formula, system, functional, Zn-F distance at the transition state (a bond that the reaction forms) [Å], F-H distance at the transition state (a bond that the reaction breaks) [Å], lower bound on the transition state's imaginary frequency [cm-1]
bare WZ ZnO (10-10) surface, "etch step *ZnF + HF(g) → *ZnF-F + H (on 1 O), where F is shared with Zn (HF splitting its H-F bond; once the site has reacted with 1 HF), periodic slab with a lateral area of 1.34 nm²", r2SCAN+rVV10, 2.16, 1.13, 243